Calculated properties

## NiSnAs (P2_1/c)
DFT (r2SCAN) results
shortest Ni–As distance: 2.34 Å
shortest Ni–Sn distance: 2.60 Å

## Mg6Rh5Cu (Immm)
DFT (r2SCAN) results
shortest Mg–Rh distance: 2.64 Å
shortest Mg–Cu distance: 2.70 Å

## CuZnTi(PO4)3 (R3c)
DFT (r2SCAN) results
shortest P–O distance: 1.51 Å
shortest Ti–O distance: 1.86 Å
shortest Cu–O distance: 1.91 Å
shortest Zn–O distance: 2.10 Å

## NiPt (Pmma)
DFT (r2SCAN) results
shortest Ni–Pt distance: 2.60 Å